First-principles data

The (111) face of L12 Cu3Ag in Pm-3m was studied in r2SCAN+rVV10, where its surface energy equals 1.58 J/m2.
Within r2SCAN+rVV10, K4CdAs2 in R-3m is found to have a density of 2.64 g/cm³, an energy above competing phases of -27 meV/atom and a cohesive energy of 2.12 eV/atom.
Hf9ZrInGa3C6Sb in P3m1 was studied in DFT (r2SCAN), where its net moment equals 0.00 μB/atom.
PbTcO3 in I4/mcm was studied in DFT (r2SCAN), where its net moment equals 0.00 μB/atom.
CsZr2AlSiTe2 in I-4m2 was studied in r2SCAN+rVV10, where its energy of formation equals -0.89 eV/atom.
Within r2SCANh, Ge6Si6PS26 in P1 is found to have a calculated band gap with spin-orbit coupling of 1.52 eV, a density of 2.69 g/cm³ and an energy above competing phases of 42 meV/atom.
Within r2SCAN+rVV10, Sb7Te in P3m1 is found to have an energy of formation of 0.07 eV/atom.
Within r2SCAN+rVV10, the (0001) face of TlNb8P4Se8 in P-6m2 is found to have a work function of 4.47 eV.
Within DFT (r2SCAN), MnAsO4 (manganese(III) arsenate) in P21/c is found to have an energy of formation of -1.65 eV/atom.
Within DFT (r2SCAN), the (310) face of NbO (niobium monoxide) in Pm-3m is found to have a surface energy of 2.04 J/m2.
Within DFT (r2SCAN), NaSr4Ca10B5N15 in P4/m is found to have a shear modulus of 17 GPa and a Young's modulus of 47 GPa.
YAl2BO6 in P21/c was studied in DFT (r2SCAN), where its energy of formation equals -3.27 eV/atom.
Within r2SCAN+U, the (11-1) face of Ge2MoO6 in C2/c is found to have an ionization energy of 6.50 eV.
A neutral Nb monovacancy in ScNb3O6 in P6322 was studied in DFT (r2SCAN), where its change of the net moment by a vacancy equals 1 μB.
Within DFT (r2SCAN), ScGa(BO3)2 in R-3 is found to have a density of 4.15 g/cm³, an energy above competing phases of -1 meV/atom and a cohesive energy of 6.41 eV/atom.
The (011) face of Ti3O in Pmma was studied in DFT (r2SCAN), where its surface energy equals 2.24 J/m2.